Simulation summary

tetragonal Mn3Fe3Co2Ni2 (P4mm), -2.25% biaxial strain in the (001) plane / SevenNet-l3i5 (machine-learned potential) / elastic strain energy 8.421 meV per atom / avg. in-plane stress (+ = tension) -6.886 GPa
orthorhombic Bi2GeO5 (Cmc21), +3% biaxial strain in the (001) plane, other dimensions held / PBEsol / elastic strain energy 13.91 meV per atom / avg. in-plane stress (+ = tension) 4.892 GPa
tetragonal ScU3Cu8Si8 (I4mm), +4.5% biaxial strain in the (001) plane, other dimensions held / MACE-MPA-0 (machine-learned potential) / elastic strain energy 46.76 meV per atom / avg. in-plane stress (+ = tension) 9.546 GPa
cubic Pt3O4 (platinum(II,IV) oxide) (Pm-3n), -1.5% uniaxial strain along [001] / SG4 / elastic strain energy 1.899 meV per atom / σ (uniaxial, tension positive) -3.115 GPa